Computed values

HSE06+D3(BJ) gives trigonal WSeTe [P$\bar{3}$m1] (C2/m order with 10% unlike pairs) a calculated energy gap of 1.09 eV. r²SCANh predicts that BaSrB2F10 [Imm2] has a calculated smallest direct gap of 8.967 eV. MACE-MPA-0 (machine-learned potential) predicts that orthorhombic RuPd$_4$PtSi$_3$ [Amm2] has a K$_0$ of 186 GPa. HSE03 gives orthorhombic TaNi$_2$B$_4$ [Immm] a calculated energy gap of 0.00 eV. r²SCAN predicts that trigonal InAlSb$_2$ [P3m1] has an average electron effective mass of 0.09 m0. r²SCAN gives monoclinic W$_3$Ta$_2$TiAl$_2$ [Pm] a ρ$_{calc}$ of 13.11 g/cc, an average nearest-neighbor distance of 2.578 Å, a unit-cell parameter a of 4.988 Å, a b lattice parameter of 5.089 Å, a cell parameter along the c axis of 5.067 Å and a β (conventional cell) of 90.74 degrees. GGA-PBEsol predicts that hexagonal CsScS$_2$ [P6$_3$/mmc] (at 2 GPa) has a mean atomic volume of 23.9 A^3/atom. r²SCAN0 gives CO2 [P42/mnm] a calculated energy gap of 9.44 eV. rSCAN predicts that orthorhombic scandium digermanide [Cmcm] (+2.25% shear strain between [100] and [001]) has a DOS within ~0.2 eV of E$_F$ of 0.380 states/eV per atom. HSE predicts that trigonal MgMnH$_6$ [P312] (remark: not the ground state) has a hole effective mass (harmonic mean over directions) of 0.785 m0 and a largest single-site spin moment (m$_{max}$) of 3.227 μ_B. r²SCAN predicts that monoclinic MoPdTe$_4$ [P2$_1$/c] has a DOS within ~0.4 eV of E$_F$ of 0.602 states/eV per atom, a shear modulus (VRH average) of 48.66 GPa, a VRH-averaged elastic modulus E of 123.0 GPa, a ν$_{VRH}$ of 0.264, an aggregate compressional wave velocity V$_P$ of 4.335 km s⁻¹ and a transverse sound velocity v$_t$ of the polycrystalline aggregate of 2.456 km s⁻¹. TASK gives EuFCl [P4/nmm] (-1% uniaxial strain along [001]) a magnetic moment of 2.33 μB/atom.